When a freestanding (111)-oriented HfO₂ thin film 5 cation layers thick, cut from the ferroelectric orthorhombic Pca2_1 phase (polar c axis, -3% in-plane biaxial strain, 1 OH⁻ on the P+ face and 1 H⁺ on the P− face per 42 Å²) is calculated with r2SCAN+rVV10 (remark: not checked against measurements; rough, as the bare film leaves this phase), the total-energy change per pair of compensating surface charges, relative to the bare film, with H₂O consumed (negative if favored) is -1.993 eV.

We ran one-shot HSE06 on r2SCAN+rVV10 orbitals and geometries on a free-standing (011) film of 8 cation layers cut from polar orthorhombic (Pca21) Hf0.5Zr0.5O2 (polar axis c, Hf and Zr in alternate planes, with 4 H2O taken up on each face per 37 Å² cell) (remark: the same calculation in r2SCAN+rVV10 missed its lab check; includes the effect of the field from its faces' net charge; rough, as the bare film leaves this phase) and found that its E_ads per H₂O on the clean slab (negative if exothermic) is -0.851 eV.

We ran r2SCAN+rVV10 on a freestanding (001)-oriented ZrO₂ thin film 6 cation layers thick, cut from the ferroelectric orthorhombic Pca2_1 phase (polar axis: c, substitution: O → NH, number per face per cell: 2, cell area: 27 Å², face labels: by as-cut polarization) (remark: not checked against measurements; the film left that phase as it relaxed, and what it became depends on the search; rough, as the bare film leaves this phase) and found that its ΔE per O → NH substitution vs. the bare slab (NH₃ in, H₂O out, negative if favorable) is 1.026 eV.